DFT results

Crystal & Case & Functional & Remark & Isotropic ¹³C hyperfine coupling constant [MHz] & Axial component b of the carbon-13 hyperfine tensor (A∥ = a + 2b) [MHz] \\
\hline
4H-SiC & palladium at the silicon position, 4H polytype, charge -2, spin 1, on the hexagonal site of Si, about C3v symmetry, nucleus: C with 4 Si at 1.87 to 1.90 Å, 4.77 Å from the atom with the most spin, mean of 6 alike & r²SCAN on HSE06 geometries & the ground state is unsure; in a test radical the isotropic part was over 25% off the all-electron value & 10.0 & 1.58 \\